Calculated properties

With r2SCAN molecular dynamics, we obtain for the recoil ejection of GaCl from the surface of rearranged form of amorphous InGaZnO4 with OH, then modified (added HCl: 1.7 per nm²) (kick along the outward normal to the group GaCl as a whole, which has 3 Ga-O bonds to the surface and whose Ga lies 1.71 Å below the highest atom, 1.16 nm² cell at 0 K, one trajectory after a recoil of 9.045 eV, the departing fragment being the kicked atoms with any ligands that hung on them, less any that have broken away) (remark: may be off, as the trajectory didn't conserve energy well; a learned potential made the glass) a m_sph of the departing fragment at t = 13.3 fs of 0.00 μ_B, a m_sph of the departing fragment at t = 26.8 fs of 0.00 μ_B, a m_sph of the departing fragment at t = 44.8 fs of 0.00 μ_B, a m_sph of the departing fragment at t = 68.8 fs of 0.00 μ_B, a m_sph of the departing fragment at t = 100.3 fs of 0.00 μ_B and a m_sph of the departing fragment at t = 139.3 fs of 0.00 μ_B. With r2SCAN molecular dynamics, we obtain for the recoil ejection of Br from the surface of (100) silicon substrate, originally bare with buckled dimers in a p(2×2) pattern, that has taken up 8.5 × 10¹⁴ Br atoms cm⁻² (kick along the outward normal to the Br atom, which has 1 Br-Si bond to the surface and is outermost, 1.18 nm² cell at 0 K, one trajectory after a recoil of 3.668 eV, the departing fragment being the kicked atoms with any ligands that hung on them, less any that have broken away) a m_sph of the departing fragment at t = 356.63 fs of 0.10 μ_B and a m_sph of the departing fragment at t = 436.13 fs of 0.10 μ_B.